Simulation summary

| formula | space group | system | functional | remark | result | measured |
|---|---|---|---|---|---|---|
| L12 Pd$_3$Pt | - | - | DFT-PBE | - | theoretical band gap 0.00 eV | - |
| InGa$_2$Al$_3$As$_2$P$_4$ | No. 1 | - | MACE-MPA-0+D3(BJ) (machine-learned potential) | - | polycrystalline longitudinal sound velocity 6.062 km s⁻¹; polycrystalline transverse sound velocity 3.221 km s⁻¹; Debye temperature Θ$_D$ from the average sound velocity 383.2 K | - |
| NiTe | - | film with its surfaces parallel to the (10$\bar{1}$0) planes, about 10 Å thick, with Se for the outermost Te | DFT-PBEsol | - | density of states within about 0.2 eV of the Fermi energy 0.620 states/eV per atom | - |
| B27 TiSi | - | - | DFT-PBE | - | formation energy per atom -0.77 eV per atom | formation enthalpy -0.85 eV/atom (orthorhombic) |
| RuAuGe$_2$ (100) surface | No. 31 | 7.3 Å film | PET-OMat-S (machine-learned potential) | - | specific surface energy 1.06 J/m^2 | - |
| wurtzite GaP (10$\bar{1}$0) surface | No. 186 | 10.0 Å film | PBE+D3(BJ) | - | E$_{vac}$ − E$_{CBM}$ 3.71 eV | GaP (F-43m): electron affinity 4 eV (300 K) |
| Si$_2$GeN$_4$ (010) surface | No. 11 | 5.9 Å film | DFT-PBE | - | valence band maximum below the vacuum level 6.15 eV | - |
| GdN | Fm-3m | (001) surface, 12.2 Å film | DFT-PBEsol | doubtful | density of states within about 0.2 eV of the Fermi energy 0.032 states/eV per atom; spin polarisation of the electronic states near the Fermi level 60.85 % | - |